[rev-vdW-DF2//r2SCAN+rVV10] Cl-covered Si(001)-2×1, neutral Al atom on Si's site, 2.36 nm² cell (remark: r2SCAN+rVV10 missed its lab check): ΔE(9→6), negative when favorable = -0.02 eV, segregation energy from the ninth atomic layer to the top atomic layer, with that site's Cl gone to the gas as ½ Cl2 (negative if favourable) = 1.42 eV
[r2SCAN + Boltzmann transport with a constant mean free path] LuPtP (P-6m2), r2SCAN structure (remark: this method missed its lab check; the lattice has imaginary phonons at 295 K in one or more functionals; a component's sign depends on the scattering that is assumed): ordinary R_H (B ∥ a, B → 0, 295 K) = -0.319 ×10⁻¹⁰ m³/C, normal Hall coefficient at 295 K in a weak magnetic field parallel to c (negative for n-type conduction) = 10.2 ×10⁻¹⁰ m³/C, directionally averaged low-field Hall coefficient R_0 at T = 295 K = 3.20 ×10⁻¹⁰ m³/C
[PBEsol] otherwise H-covered Si(001)-2×1, band of the antisymmetric Ge-H stretch of GeH3 bonded to Si (4 modes per cell) at the reacting site after the step Ge2H6(g) → GeH3* + GeH3* (at the two atoms of one dimer (bare Si and bare Si)), 2.4 nm² cell (remark: the product may have lower forms): average length of the stretching bonds = 1.537 Å
[rev-vdW-DF2 on r2SCAN+rVV10 geometries] H₁₂Si₁₀₈ model of a-Si:H with 10% H, one Ne atom, at the bottleneck of a single glass model, 11-ring of Si atoms, centered 1.47 Å from the nearest atom of the undeformed glass, closest gas–glass pair Ne–H at 2.11 Å (remark: not checked against measurements; a learned potential made the glass; the top is approximate, as no saddle converged): activation energy for permeation, from the gas phase to the top of the easiest path through the glass = 1.46 eV, E_TS − E_min for diffusion (TS: highest point of the easiest path through the glass, min: lowest-energy site) = 1.29 eV
[transition-state theory on rev-vdW-DF2//r2SCAN+rVV10] hydroxylated (101) surface of α-cristobalite SiO₂, 4.9 OH nm⁻², all single silanols, reaction O-H* + Si(nPr)Cl3 → O-SiCl3* + C3H8 (first ligand exchange), periodic surface cell, 1.63 nm² (remark: r2SCAN+rVV10 missed its lab check on barriers): log₁₀ of the rate of crossing the barrier from the gas, per free site, in s⁻¹, at p = 1 Torr and T = 100 °C = -19.3, log₁₀ of the rate of crossing the barrier from the gas, per free site, in s⁻¹, at p = 1 Torr and T = 200 °C = -15.5, log₁₀ of the rate of crossing the barrier from the gas, per free site, in s⁻¹, at p = 1 Torr and T = 300 °C = -13.0, log₁₀ of the rate of crossing the barrier from the gas, per free site, in s⁻¹, at p = 1 Torr and T = 400 °C = -11.2, log10 of the rate constant in s⁻¹ from the adsorbed state at 100 °C = -12.7, log10 of the rate constant in s⁻¹ from the adsorbed state at 200 °C = -7.6
[HSE06 ΔSCF on r2SCAN geometries] amorphous In-Ga-Zn oxide (In:Ga:Zn = 2:1:1), Zn atom (neighbours O at 1.89, 1.91 and 2.06 Å; H at 1.66 Å; nearest metal In at 2.88 Å; 1.66 Å from the defect) at an O vacancy holding one H (charge -1; as H on metal; the missing O was bonded to 3 In and 1 Zn; nearest metals Ga at 1.6 Å, In at 1.7 Å, In at 2.4 Å, Zn at 3.0 Å and In at 3.6 Å) (remark: not checked against measurements; a learned potential made the glass; metals trap two of the electrons, and in HSE06 such forms are almost never as stable as charge +1; without the cell's charged background, about 0.2 eV higher per unit of positive charge): Zn 2p XPS binding energy shift vs. the mean over Zn atoms in the defect-free film = 0.10 eV
[r2SCAN ΔSCF on r2SCAN+rVV10 geometries] clean monoclinic HfO₂(001) surface, Cl atom (in BCl2; bonded to B, and to Hf of the surface) of reacted BCl3 (split into BCl2 (on Hf and O) and Cl (on Hf)), θ = 0.95 nm⁻² (remark: its lab check passed, but had no case like this; the surface is metastable, as it has a lower form; other products may be lower): Cl 2p3/2 binding energy (referenced to the vacuum level of the adsorbate-free surface, calibrated to one measured line) = 205.20 eV
[HSEsol] InGaZnO4 (P2/m), Si on Ga's site next to Zn on Ga's site, with its cations ordered, in its lowest form at each charge (remark: not checked against measurements): algebraically smallest eigenvalue of P_ij, the elastic dipole tensor, in the 0 charge state (positive if the crystal expands) = -3.3 eV, intermediate principal elastic dipole component, charge 0 (sign convention: positive = expansive) = -2.5 eV, maximum eigenvalue of the elastic dipole tensor P_ij for q = 0 (positive = expansive) = 2.6 eV
[PBEsol] rutile-phase TiO₂ containing 1 Al and 1 Ta in place of Ti atoms per 8 formula units, single-domain (101) thin film coherent with IrO₂, at 0 K and constant strain, energetically preferred among sampled configurations, P1 structure, axes of the rutile parent cell (remark: the same calculation in r2SCAN+rVV10 missed its lab check; for one orientation of the dopants; r2SCAN+rVV10 missed a lab check of how strain shifts anatase's soft mode; undoped rutile TiO2 comes out much too soft): out-of-plane ΔP at 1 MV/cm (softer polarity) = 11.83 μC cm⁻², out-of-plane energy storage density at 1 MV/cm (softer polarity) = 5.89 J/cm³
[r2SCAN+rVV10] hydrogenated amorphous SiCN with 39 atomic percent hydrogen (simulated as Si₃₆N₂₂C₂₈H₅₄), one CO2 molecule, at the bottleneck of one simulation cell, in a ring of 12 Si, 5 C and 7 N atoms, centered 1.79 Å from the nearest atom of the unperturbed glass, shortest contact O–H 1.99 Å (remark: not checked against measurements; the glass is a bond-switching model; for the intact gas, which may also react with the glass): activation energy for permeation, from the gas phase to the top of the easiest path through the glass = 1.14 eV, E_TS − E_min for diffusion (TS: highest point of the easiest path through the glass, min: lowest-energy site) = 1.70 eV, zero-point energy correction to the permeation barrier = 0.04 eV
[r²SCAN] Ru (P63/mmc), in shear on (10-10) along [-12-10], other stresses relaxed: ρv² of the slowest elastic wave under 10.5% shear strain = 119.2 GPa
[r²SCAN] rough (110) surface of CsCl-type ScAl with 0.5 ML of self-adatoms on random lattice sites, averaged over 2 independent structures, in-plane cell area 128 Å² (remark: not checked against measurements; the bare face reconstructs in this cell): k∥-conserving fraction of electron reflection = 0.56, interband reflection probability of electrons = 0.26